With PET-MAD-S 1.6 (machine-learned potential), we obtain for CuAgGeS2Te in Cm (+1.5% biaxial strain in the (010) plane) an E_strained − E_unstrained of 3.168 meV/atom and an avg. in-plane stress (+ = tension) of 1.491 GPa.
Calculations on potassium oxide in P4₂/mnm, tetragonal with ωB97X yield a calculated band gap of 6.20 eV.
Calculations on SbTe₂Se₃ in Pm, monoclinic with PET-OMAD-S (machine-learned potential) yield a G_VRH of 12.14 GPa, a Young's modulus (Voigt–Reuss–Hill average) of 33.43 GPa, a frequency of the highest optical mode at Γ in the computed cell of 181.5 1/cm, a Poisson's ratio (Hill) of 0.376, a polycrystalline P-wave velocity of 3.087 km s⁻¹ and a transverse acoustic velocity vT in polycrystalline form of 1.375 km s⁻¹.
With HISS, we obtain for Sr₂BiH₂ in I4/mmm, tetragonal a density of states within about 0.4 eV of the Fermi energy of 0.129 states/eV per atom.
With r²SCAN, we obtain for CdGa₂GeO₆ in P3̄m1, trigonal (same cell size and shape as CdGa₂SnO₆) a calculated band gap of 0.00 eV.
Calculations on NaCaLaBr6 in P3 (-2.25% biaxial strain in the (11-20) plane, other dimensions held) with PET-OMat-S (machine-learned potential) yield an E_strained − E_unstrained of 6.816 meV/atom and an avg. in-plane stress (+ = tension) of -1.781 GPa.
Calculations on NiV2O6 in C2/m with LC-ωPBE yield a net spin moment of 0.22 μB/atom.
With rMS-RPBEl, we obtain for SnSi4C2Ge3 in Imm2 a density of states within about 0.2 eV of the Fermi energy of 0.138 states/eV per atom.
With PBEsol, we obtain for Ti2W in I4/mmm a density of states within about 0.2 eV of the Fermi energy of 1.692 states/eV per atom, an average Fermi velocity of 2.691 10⁵ m/s, a G_VRH of 42.17 GPa, a Young's modulus (Voigt–Reuss–Hill average) of 115.8 GPa, a second-order elastic constant C11 of 246.4 GPa and a second-order elastic constant C12 of 117.7 GPa.
Calculations on VWIrNi in Pmmm, orthorhombic with r²SCAN yield a lattice parameter a of 3.675 Å, a b-axis length of 3.768 Å, a unit-cell parameter c of 3.841 Å, a mass density of 15.16 g/cc and an avg. NN distance rNN of 2.632 Å.
Calculations on zirconium carbide in P6/mmm, hexagonal (same cell size and shape as ZrO) with SevenNet-0 (machine-learned potential) yield a lowest optical phonon frequency at Γ (imaginary shown as negative) of -298.1 1/cm.
With r²SCAN, we obtain for Sr₂O₅I in C2, monoclinic an E_form of -1.82 eV atom⁻¹.